Simulation summary

| compound | space group | system | theory | remark | result | measured |
|---|---|---|---|---|---|---|
| Sc₆IrCo₅ | Cmmm, orthorhombic | +1.5% [001] uniaxial strain | r²SCAN | - | total magnetic moment per atom 0.1 Bohr magnetons per atom | - |
| CdBiAsO5 | P-1 | -1.5% biaxial strain in the (001) plane | r²SCAN | - | distance from oxygen to the furthest atom in its first coordination sphere 2.446 Å; out-of-plane strain ε_⊥ for the (001) orientation 0.927 % | - |
| Rb3CrO8 | I-42m | - | GGA-PBEsol | doubtful | hole conductivity effective mass (directional harmonic mean) 7.881 mₑ | - |
| Cu₂CdSiSe₂Te₂ | C2, monoclinic | -2% [001] uniaxial strain | r²SCAN | - | electron effective mass m* 0.10 mₑ | - |
| Si2CN4 | Aea2 | -4.5% biaxial strain in the (010) plane, other dimensions held | GGA-PBEsol | - | electron effective mass m* 0.71 mₑ | - |
| cubic perovskite BaNbO₃ | - | - | rMS-RPBEl | - | DOS near E_F (about ±0.2 eV) 0.255 states/eV per atom | - |
| Mo₅Ag₃Ni₂ | Cm, monoclinic | at a pressure of 10 GPa | r2SCAN+rVV10 | - | DOS near E_F (about ±0.2 eV) 0.669 states/eV per atom | - |
| UIr₂Si₂ | P4/nmm, tetragonal | - | HSE | not the ground state | DOS near E_F (about ±0.2 eV) 0.297 states/eV per atom; spin polarization near E_F -14.71 %; largest atomic spin magnetic moment 2.050 μ_B | ordered moment = 0.1 μB (CaBe2Ge2 type, for U, neutron diffraction) |
| Ga2SbBi | P-4m2 | - | r²SCAN | - | E_form -0.1 eV per atom | - |
| NbMo3Se7Te | P3m1 | +1% biaxial strain in the (0001) plane | rev-vdW-DF2 | - | energy difference ΔE with respect to the unstrained lattice 2.408 meV atom⁻¹; average in-plane stress (tensile positive) 1.909 GPa | - |
| FeRh₂Ge | Fm-3m, cubic | - | r²SCAN | - | total magnetic moment per atom 0.9 Bohr magnetons per atom | FeRh2Ge (L21 type, tetragonally distorted, I4/mmm): saturation moment per atom = 0.547 μB (77 K, in 3 kOe field, may be unsaturated) |
| CdFe₂O₄ (cadmium ferrite) | Imma, orthorhombic | - | HSE | - | S-wave velocity of the polycrystalline material 3.357 km/s; elastic-constant Debye temperature T_D 494.7 K | - |
| MnFe₂Cd | P4/mmm, tetragonal | - | GGA-PBEsol | - | DOS near E_F (about ±0.2 eV) 1.001 states/eV per atom; average v_F 2.479 10⁵ m/s; spin polarization near E_F -55.48 %; arithmetic mean of the Voigt and Reuss shear moduli 36.35 GPa; Young's modulus (Voigt–Reuss–Hill average) 99.92 GPa; stiffness matrix element C11 147.4 GPa | - |
| ordered W₀.₅Mo₀.₅Se₂ | Amm2, orthorhombic | - | GFN1-xTB (tight binding) | doubtful: it relaxed to a cell whose proportions differ from the given one's by over 8% | energy measured from that of the P-6m2 ordering with an unlike-pair fraction of 0% 3.226 meV atom⁻¹ | - |
| CuClI | P-1 | - | r2SCAN+D3(BJ) | - | V/N 26 Å3/atom | - |
| Eu₂PBr | R-3m, rhombohedral | ε = +2% along [11-20], all other strain components zero | GGA-PBEsol | - | total magnetic moment per atom 3.5 Bohr magnetons per atom | - |
| Ba₂FePbO₆ | Fm-3m, cubic | at a pressure of 9 GPa | PET-OMat-S (machine-learned potential) | not the ground state | V/N 14 Å3/atom | - |
| ordered Sr₂.₅Ca₀.₅Mg₂ | P4/mmm, tetragonal | - | PET-OMat-S (machine-learned potential) | - | incompressibility 16 GPa | - |
| ZrIr₂Co | P4/mmm, tetragonal | - | DFT-LDA | doubtful: the average over energy may be far from the value at the Fermi level itself, and can even change the other way | DOS near E_F (about ±0.2 eV) 0.980 states/eV per atom | - |
| In₃GaAl₂As₅P | Cm, monoclinic | - | GGA-PBEsol | - | E_form -0.3 eV per atom | - |
| ordered Sn₀.₇₅Ge₀.₂₅ | I-42d, tetragonal | - | HSE | - | V/N 25 Å3/atom | - |
| Ta₅C₃As₂ | R-3m, rhombohedral | - | PET-OMat-S (machine-learned potential) | - | incompressibility 228 GPa | - |
| K₂TeBrCl₅ | I4mm, tetragonal | - | G0W0+BSE | - | binding energy E_bind of the lowest momentum-direct exciton 0.743 eV; lowest bright exciton energy 3.542 eV; refractive index at λ = 589 nm from the Bethe–Salpeter equation 1.994 | - |
| Ti₆NiS₂ | P-62m, hexagonal | - | r²SCAN | - | E_form -0.9 eV per atom | - |
| YAg₂In₂ | I4/mmm, tetragonal | - | PET-MAD-S 1.6 (machine-learned potential) | - | lowest Γ-point phonon frequency excluding acoustic modes (imaginary reported as negative) 56.72 cm^-1 | - |
| MgHg₂Zn₃Te₆ | Pmm2, orthorhombic | at a pressure of 4 GPa | DSH+SOC | - | calculated E_g^dir 1.701 eV | - |
| Sr₂SnPtO₆ | Fm-3m, cubic | - | EV93 | - | median photon energy of the optical transitions 5.987 eV | - |
| Al₅N₃As₂ | Cm, monoclinic | - | r²SCAN | - | E_form -0.9 eV per atom | - |
| CsSrH₃ | Pm-3m, cubic | -1% [001] uniaxial strain | PET-OMat-S (machine-learned potential) | - | energy difference ΔE with respect to the unstrained lattice 0.300 meV atom⁻¹; uniaxial tensile stress (negative in compression) -0.427 GPa | - |
| Ti₂W₃ | R-3m, rhombohedral | - | DFT-LDA | - | DOS near E_F (about ±0.2 eV) 1.168 states/eV per atom | - |
| TiMoInC | P6₃mc, hexagonal | - | rev-vdW-DF2 | - | calculated electronic band gap 0.0 eV | - |
| GaB₂N₂P | P3m1, trigonal | - | GGA-PBEsol | - | V/N 10 Å3/atom | - |